DFT results

## zirconium tetraiodide (No. 215)
SCAN results
theoretical energy band gap: 2.9 eV

## Hg₂SSe (No. 115)
SCAN results
theoretical energy band gap: 0.0 eV

## AlGa₅N₆ (No. 156), uniaxially strained by -1% along [112̄0]
PBE0@PBE results
theoretical energy band gap: 4.1 eV

## CuSi₂Zr (No. 129), -1% (001) biaxial strain
PW91 results
theoretical energy band gap: 0.0 eV

## lithium bismuthate (No. 167), -1% (0001) biaxial strain
PBEsol+D3 results
theoretical energy band gap: 0.4 eV
experimental value: unstrained LiBiO3 (Pccn): optical gap 1.8 eV (diffuse reflectance)

## GaTaAs2Br2 (Pm)
HSE06 results
theoretical energy band gap: 0.8 eV

## cuprite copper(I) oxide
WC results
theoretical energy band gap: 0.5 eV
experimental value: band gap 2.17 eV (cuprite)

## MnCo4Ni3 (P-4m2), +2% uniaxial strain along [001]
PBE results
theoretical energy band gap: 0.0 eV

## NbCoNi2Al2 (Amm2)
PBEsol results
theoretical energy band gap: 0.0 eV

## SrRu2PbO6 (P4/mmm), at 2 GPa
revTPSS results
theoretical energy band gap: 0.0 eV

## GaIn₂P₃ (No. 156)
HSE06 results
theoretical energy band gap: 1.4 eV

## BaZnNF (P4/nmm)
HSE06@PBE results
theoretical energy band gap: 2.6 eV

## InAl2P3 (P3m1)
HSE06 results
theoretical energy band gap: 2.1 eV

## CdO, sheet
HSE06 results
remark: doubtful: the step to a band edge, which was taken from another method's bands, may not hold here
theoretical energy band gap: 1.1 eV

## BaSrF4 (R-3m)
HSE06@PBE results
theoretical energy band gap: 8.9 eV

## Al₃GaSe₆ (No. 146)
LDA results
theoretical energy band gap: 0.7 eV